[r2SCAN on HSE06 geometries] monoclinic HfO₂ in #14, W at the Hf position, charge -1, spin 3/2, about C1 symmetry, nucleus: Hf with 7 O at 2.04 to 2.24 Å, 3.15 Å from the atom with the most spin (remark: hardly checked against measurements for such a metal; the isotropic part lacks core polarization): Hf-177 isotropic HFCC = 7.01 MHz, dipolar ¹⁷⁷Hf hyperfine coupling constant T (A∥ = a_iso + 2T) = 0.18 MHz